Simulation summary

Calculations on an O atom (bonded to 2 In and 2 Ga; 3.19 Å from the defect) at an O vacancy (charge +2; the missing O was bonded to 2 In and 1 Ga; nearest metals In at 2.1 Å, In at 2.4 Å, Ga at 2.8 Å, Ga at 3.1 Å and Zn at 3.3 Å) in In-Ga-Zn oxide (amorphous, 2:3:1 metal atomic ratio) with LAK on r²SCAN geometries (remark: such values missed their lab check; a learned potential made the glass; includes a lasting rearrangement of the glass) yield a ¹⁷O quadrupolar coupling constant C_Q of 3.83 MHz.